DFT results

formula & symmetry & system & theory & result & experiment \\
\hline
GeClF & P2₁/c & - & r²SCAN+D4 & ρ 3.14 g/cm³ & - \\
LiTaSiO5 & Cc & - & r2SCAN meta-GGA & enthalpy of formation -3.0 eV/atom & - \\
PoO₂ (polonium(IV) oxide) & Fm-3m & - & r²SCAN+D4 & ρ 9.95 g/cm³ & density 8.96 g/cm³ \\
SmOBr (samarium oxide bromide) & R-3m & temperature: 300 & Boltzmann equation in r²SCAN+rVV10 & average κ_L at 300 K (BTE, r2SCAN) 11.10 W m⁻¹ K⁻¹; minimum principal component of κ_ph(300 K) from the BTE at the r²SCAN level 1.52 W m⁻¹ K⁻¹; ratio of the largest to the smallest principal lattice thermal conductivity at 300 K in r2SCAN with van der Waals interactions 10.4; mean fractional phonon linewidth ⟨Γ/ω⟩ at T = 300 K from vdW-corrected r²SCAN 1.0 %; off-diagonal share of the lattice thermal conductivity at 300 K from r2SCAN Boltzmann transport 1 % & - \\